According to r2SCAN, Ce2Pt2In (No. 127) has an electrons per atom (filled shells, Ce 5d) of 2.2, a band centre from the Fermi level (filled shells, Ce 5d) of -2.88 eV, an electrons per atom (filled shells, Ce 4f) of 1.1, a band centre from the Fermi level (filled shells, Ce 4f) of -0.52 eV, an electrons per atom (filled shells, Pt 5d) of 8.9 and a band centre from the Fermi level (filled shells, Pt 5d) of -3.49 eV.
According to r2SCAN, La2Ni3Si2 (No. 14) has an electrons per atom (filled shells, La 5d) of 2.2, a band centre from the Fermi level (filled shells, La 5d) of -2.49 eV, an electrons per atom (filled shells, La 4f) of 0.2, a band centre from the Fermi level (filled shells, La 4f) of -1.78 eV, an electrons per atom (filled shells, Ni 3d) of 8.9 and a band centre from the Fermi level (filled shells, Ni 3d) of -2.14 eV.
According to r²SCAN+rVV10, Tb7MnI12 (No. 148) has an electrons per atom (filled shells, Tb 5d) of 2.1, an electrons per atom (filled shells, Mn 3d) of 5.5, a band centre from the valence band top (filled shells, Mn 3d) of -2.45 eV, an electrons per atom (filled shells, I 5p) of 5.3 and a band centre from the valence band top (filled shells, I 5p) of -4.26 eV.
According to r2SCAN, Ca(N3)2 (Fddd) has an electrons per atom (filled shells, N 2p) of 3.3 and a band centre from the valence band top (filled shells, N 2p) of -4.36 eV.
At the r2SCAN level, Ag2Au3Zn2 (C2/m) shows an electrons per atom (filled shells, Ag 4d) of 9.9, a band centre from the Fermi level (filled shells, Ag 4d) of -5.02 eV, an electrons per atom (filled shells, Au 5d) of 9.8, a band centre from the Fermi level (filled shells, Au 5d) of -4.73 eV, an electrons per atom (filled shells, Zn 3d) of 10 and a band centre from the Fermi level (filled shells, Zn 3d) of -7.76 eV.
At the r2SCAN level, Sc3RhGa3Sn2 (No. 189) shows an electrons per atom (filled shells, Sc 3d) of 1.9, a band centre from the Fermi level (filled shells, Sc 3d) of -2.20 eV, an electrons per atom (filled shells, Rh 4d) of 8.3, a band centre from the Fermi level (filled shells, Rh 4d) of -3.19 eV, an electrons per atom (filled shells, Ga 4s) of 1.1 and a band centre from the Fermi level (filled shells, Ga 4s) of -7.24 eV.
According to r2SCAN, Co3RuSb8 (No. 10) has an electrons per atom (filled shells, Co 3d) of 8.1, a band centre from the Fermi level (filled shells, Co 3d) of -1.69 eV, an electrons per atom (filled shells, Ru 4d) of 7.6, a band centre from the Fermi level (filled shells, Ru 4d) of -2.49 eV, an electrons per atom (filled shells, Sb 5s) of 1.7 and a band centre from the Fermi level (filled shells, Sb 5s) of -9.47 eV.
According to r2SCAN, ZnTeF6 (No. 148) has an electrons per atom (filled shells, F 2p) of 5.7 and a band centre from the valence band top (filled shells, F 2p) of -4.12 eV.
At the r2SCAN level, Ti2RhGe2 (No. 127) shows an electrons per atom (filled shells, Ge 4p) of 3.0 and a band centre from the Fermi level (filled shells, Ge 4p) of -3.97 eV.
According to r2SCAN, TlFeS2 (No. 12) has an electrons per atom (filled shells, Tl 6s) of 1.9, a band centre from the valence band top (filled shells, Tl 6s) of -4.44 eV, an electrons per atom (filled shells, Tl 6p) of 0.9, an electrons per atom (filled shells, Fe 3d) of 6.3, a band centre from the valence band top (filled shells, Fe 3d) of -3.49 eV and an electrons per atom (filled shells, S 3p) of 4.7.
At the r2SCAN level, Pd3PtIn2 (No. 65) shows an electrons per atom (filled shells, Pd 4d) of 9.3, a band centre from the Fermi level (filled shells, Pd 4d) of -2.96 eV, an electrons per atom (filled shells, Pt 5d) of 9.1, a band centre from the Fermi level (filled shells, Pt 5d) of -2.78 eV, an electrons per atom (filled shells, In 5s) of 1.1 and a band centre from the Fermi level (filled shells, In 5s) of -6.40 eV.
At the r2SCAN level, Ac2Pt3GaSi4 (P-4m2) shows an electrons per atom (filled shells, Ac 6d) of 2.4, a band centre from the Fermi level (filled shells, Ac 6d) of -3.40 eV, an electrons per atom (filled shells, Ac 5f) of 0.5, a band centre from the Fermi level (filled shells, Ac 5f) of -3.59 eV, an electrons per atom (filled shells, Pt 5d) of 8.9 and a band centre from the Fermi level (filled shells, Pt 5d) of -4.11 eV.
At the r2SCAN level, CaMnCuAs2 (No. 119) shows an electrons per atom (filled shells, Mn 3d) of 5.6, a band centre from the Fermi level (filled shells, Mn 3d) of -3.32 eV, an electrons per atom (filled shells, Cu 3d) of 9.7, a band centre from the Fermi level (filled shells, Cu 3d) of -3.22 eV, an electrons per atom (filled shells, As 4s) of 1.8 and a band centre from the Fermi level (filled shells, As 4s) of -11.36 eV.
At the r²SCAN+U level, K2Co(H2P2O7)2·2H2O (P-1) shows an electrons per atom (filled shells, K 3p) of 6.0, a band centre from the valence band top (filled shells, K 3p) of -11.84 eV, an electrons per atom (filled shells, Co 3d) of 7.2, a band centre from the valence band top (filled shells, Co 3d) of -1.98 eV, an electrons per atom (filled shells, H 1s) of 0.4 and a band centre from the valence band top (filled shells, H 1s) of -7.94 eV.
At the r²SCAN+rVV10 level, Fr2BiCuBr6 (Fm-3m) shows an electrons per atom (filled shells, Bi 6s) of 2.0, a band centre from the valence band top (filled shells, Bi 6s) of -10.83 eV, an electrons per atom (filled shells, Bi 6p) of 2.1, an electrons per atom (filled shells, Cu 3d) of 9.8, a band centre from the valence band top (filled shells, Cu 3d) of -1.20 eV and an electrons per atom (filled shells, Br 4p) of 5.5.
At the r²SCAN+rVV10 level, C15H12N2O2 (No. 4) shows an electrons per atom (filled shells, N 2p) of 3.2 and a band centre from the valence band top (filled shells, N 2p) of -5.29 eV.
According to r²SCAN+rVV10, C10H11N3O2S (No. 9) has an electrons per atom (filled shells, N 2p) of 3.6, a band centre from the valence band top (filled shells, N 2p) of -5.40 eV, an electrons per atom (filled shells, S 3p) of 3.9 and a band centre from the valence band top (filled shells, S 3p) of -2.82 eV.
According to r²SCAN+rVV10, RbLiPbI4 (P21/m) has an electrons per atom (filled shells, Rb 4p) of 6.0, a band centre from the valence band top (filled shells, Rb 4p) of -10.09 eV, an electrons per atom (filled shells, Pb 6s) of 2.0, a band centre from the valence band top (filled shells, Pb 6s) of -6.96 eV, an electrons per atom (filled shells, Pb 6p) of 1.5 and an electrons per atom (filled shells, I 5p) of 5.5.
According to r2SCAN, SrMg6Sn6 (No. 71) has an electrons per atom (filled shells, Sn 5s) of 1.7, a band centre from the Fermi level (filled shells, Sn 5s) of -7.31 eV, an electrons per atom (filled shells, Sn 5p) of 3.5 and a band centre from the Fermi level (filled shells, Sn 5p) of -2.46 eV.
According to r2SCAN, Nb2Ru3Ga (No. 123) has an electrons per atom (filled shells, Nb 4d) of 4.0, a band centre from the Fermi level (filled shells, Nb 4d) of -3.59 eV, an electrons per atom (filled shells, Ru 4d) of 7.3, a band centre from the Fermi level (filled shells, Ru 4d) of -3.31 eV, an electrons per atom (filled shells, Ga 4s) of 1.0 and a band centre from the Fermi level (filled shells, Ga 4s) of -7.94 eV.
At the r2SCAN level, RhIrCuSn (F-43m) shows an electrons per atom (filled shells, Sn 5s) of 1.3, a band centre from the Fermi level (filled shells, Sn 5s) of -8.79 eV, an electrons per atom (filled shells, Sn 5p) of 2.7 and a band centre from the Fermi level (filled shells, Sn 5p) of -4.60 eV.
At the r2SCAN level, Ba4Cu3O6Se (No. 229) shows an electrons per atom (filled shells, Se 4p) of 5.3 and a band centre from the Fermi level (filled shells, Se 4p) of -2.11 eV.
According to r2SCAN, La6Zn2Ga (Fmmm) has an electrons per atom (filled shells, La 5d) of 2.4, a band centre from the Fermi level (filled shells, La 5d) of -1.28 eV, an electrons per atom (filled shells, La 4f) of 0.1, a band centre from the Fermi level (filled shells, La 4f) of -0.81 eV, an electrons per atom (filled shells, Zn 3d) of 9.9 and a band centre from the Fermi level (filled shells, Zn 3d) of -7.21 eV.
According to r2SCAN, CsKGa2H8 (No. 148) has an electrons per atom (filled shells, Ga 4p) of 2.2, a band centre from the valence band top (filled shells, Ga 4p) of -0.51 eV, an electrons per atom (filled shells, H 1s) of 1.2 and a band centre from the valence band top (filled shells, H 1s) of -1.25 eV.
At the r2SCAN level, BaAg(CO3)2 (No. 15) shows an electrons per atom (filled shells, Ag 4d) of 9.5, a band centre from the valence band top (filled shells, Ag 4d) of -2.63 eV, an electrons per atom (filled shells, Ba 5p) of 6.0, a band centre from the valence band top (filled shells, Ba 5p) of -10.58 eV, an electrons per atom (filled shells, C 2p) of 1.4 and a band centre from the valence band top (filled shells, C 2p) of -6.18 eV.
At the r2SCAN level, LaTaO4 (P21/c) shows an electrons per atom (filled shells, O 2p) of 4.8 and a band centre from the valence band top (filled shells, O 2p) of -1.99 eV.
At the r²SCAN+rVV10 level, C14H14Cl2N2O4 (P-1) shows an electrons per atom (filled shells, C 2p) of 2.6, a band centre from the valence band top (filled shells, C 2p) of -5.02 eV, an electrons per atom (filled shells, H 1s) of 0.6, a band centre from the valence band top (filled shells, H 1s) of -5.79 eV, an electrons per atom (filled shells, O 2p) of 4.5 and a band centre from the valence band top (filled shells, O 2p) of -3.81 eV.
According to r²SCAN+rVV10, La6CSe5 (C2/m) has an electrons per atom (filled shells, La 5d) of 2.0, an electrons per atom (filled shells, La 4f) of 0.2, a band centre from the Fermi level (filled shells, La 4f) of -2.41 eV, an electrons per atom (filled shells, C 2p) of 3.2, a band centre from the Fermi level (filled shells, C 2p) of -1.78 eV and an electrons per atom (filled shells, Se 4p) of 4.5.
According to r2SCAN, silver antimony selenide (No. 141) has an electrons per atom (filled shells, Ag 4d) of 9.9, a band centre from the Fermi level (filled shells, Ag 4d) of -3.76 eV, an electrons per atom (filled shells, Sb 5s) of 1.9, a band centre from the Fermi level (filled shells, Sb 5s) of -9.03 eV, an electrons per atom (filled shells, Sb 5p) of 2.5 and an electrons per atom (filled shells, Se 4p) of 4.6.
According to r2SCAN, Hf2MnGe2 (C2/m) has an electrons per atom (filled shells, Ge 4p) of 3.1 and a band centre from the Fermi level (filled shells, Ge 4p) of -3.73 eV.
At the r2SCAN level, MgVNi6 (No. 123) shows an electrons per atom (filled shells, V 3d) of 4.0, a band centre from the Fermi level (filled shells, V 3d) of -2.77 eV, an electrons per atom (filled shells, Ni 3d) of 8.9 and a band centre from the Fermi level (filled shells, Ni 3d) of -2.02 eV.
At the r2SCAN level, Sc2Zr4Ti (R3m) shows an electrons per atom (filled shells, Sc 3d) of 1.8, a band centre from the Fermi level (filled shells, Sc 3d) of -0.97 eV, an electrons per atom (filled shells, Zr 4d) of 3.1, a band centre from the Fermi level (filled shells, Zr 4d) of -1.35 eV, an electrons per atom (filled shells, Ti 3d) of 2.8 and a band centre from the Fermi level (filled shells, Ti 3d) of -1.25 eV.